According to DFT (r2SCAN), a film with its surfaces parallel to the (111) planes of YbPb3 (ca. 8 Å thick, outermost lead exchanged for indium) (remark: doubtful: the average over energy may be far from the value at the Fermi level itself, and can even change the other way) has a DOS near EF (about ±0.2 eV) of 1.189 states/eV per atom.